Computed values

When Si3C5 (space group P-43m) is calculated with Tersoff (force field), the ΔE_mix vs. Fd-3m Si and Fd-3m C is 89.14 meV atom⁻¹.